{"compound": "tetragonal Ta₃Cu₂", "space_group": "I4/mmm, tetragonal", "method": "HSE06", "remark": "without LO-TO splitting", "highest-frequency Γ mode without LO–TO splitting [cm⁻¹]": 198}
{"compound": "rhombohedral BGa₄P₄Sb", "space_group": "R3m, rhombohedral", "method": "PET-MAD-S 1.6 (machine-learned potential)", "remark": "without LO-TO splitting", "highest-frequency Γ mode without LO–TO splitting [cm⁻¹]": 602}
{"compound": "orthorhombic VNbP₂", "space_group": "Pmc2₁, orthorhombic", "method": "PET-MAD-S 1.6 (machine-learned potential)", "remark": "without LO-TO splitting", "highest-frequency Γ mode without LO–TO splitting [cm⁻¹]": 388}
{"compound": "trigonal CdZnSeTe", "space_group": "P3m1, trigonal", "system": "(0001) biaxial strain, ε = -4.5%", "method": "HSE06", "remark": "without LO-TO splitting", "highest-frequency Γ mode without LO–TO splitting [cm⁻¹]": 232}